DFT results

TaPt$_{3}$Se$_{8}$ (space group #164), neutral Pt on the Se site (site 1 of 4), supercell size: 36 atoms, reference: pure elements | rVV10 | defect formation energy: 1.29 eV
ScIn$_{4}$AlN$_{6}$ (space group #5), neutral vacant In site (site 3 of 4), supercell size: 36 atoms, reference: pure elements | hybrid DFT (HSE06) (remark: doubtful: it includes the strain energy of another functional's geometry) | defect formation energy: 5.89 eV
Sr$_{3}$MgP (space group #221), neutral Mg on the Sr site, periodic cell with 40 atoms | DFT-LDA | D(E) averaged from about 0.4 eV below to about 0.4 eV above E$_{F}$: 0.903 states/eV per atom
stannite-type Cu$_{2}$CdGeTe$_{4}$, Cr on the Cu site, 1 in every 8 substituted | r2SCAN+rVV10 (remark: doubtful: the moment doesn't fit the electron count, so bands are partly filled on this k-mesh) | net magnetic moment of the simulation cell (spin only): 4.852 Bohr magnetons | maximum local spin moment: 3.979 Bohr magnetons
MgCd3O4 (space group Cmmm) | hybrid DFT (HSE06) | calculated widest band gap in the vicinity of the Fermi level: 1.336 eV | calculated energy gap between occupied and unoccupied states: 1.336 eV
Sc$_{2}$PdPt$_{8}$Bi (space group #139), widely separated impurity pair | SevenNet-0 (machine-learned potential) | defect pairing energy (negative when pairing is favourable): 0.009 eV
Sr$_{2}$MgZn (space group #123), (110) facet, 5.5 Å thick | DFT (r2SCAN) (remark: doubtful) | D(E) averaged from about 0.2 eV below to about 0.2 eV above E$_{F}$: 0.880 states/eV per atom
PbSn2S2Se (space group Cmc21), (001) surface, 8.8 Å film | DFT-LDA (remark: doubtful: it includes the strain energy of another functional's geometry) | surface energy: 0.28 J m⁻²